{"formula": "zincblende AsIn", "sg": "F4̄3m, No. 216", "case": "Gd_In, charge state q = 0", "xc": "HSE06", "on-site IFC of Gd (isotropic) [eV/Å²]": 9.2}